compound & symmetry & case & theory & remark & conduction-band effective mass [m_e] \\
\hline
SrO$_2$ & I4/mmm, #139 & at the lattice parameters of BaO$_2$ & DFT (PBEsol) & doubtful & 0.65 \\
Mg$_2$GeSiN$_4$ & Pc, #7 & +1.2% axial strain in the [100] direction & DFT (PBE) & - & 0.29 \\